FeCoPtNi (Pmmm), Ag substituting for Co, 1 in 8 | MACE-MPA-0 (machine-learned potential) | substitutional energy: 0.89 eV
Mg3Ag2Te4 (P-43m), Se substituting for Te, 1 in 16 | PBE+D3 (remark: doubtful: it includes the strain energy of another functional's geometry) | substitutional energy: -0.62 eV
SiSn (R3m, #160), Sb atom occupying a Sn lattice site (next to 4 Sn), 1 out of 16 | MACE-MPA-0 (machine-learned potential) | substitutional energy: 0.03 eV
PtPdSi2 (P4mm), Al substituting for Si (next to 4 Pd and 2 Pt), 1 in 16 | r2SCAN (remark: doubtful: it includes the strain energy of another functional's geometry) | substitutional energy: -1.22 eV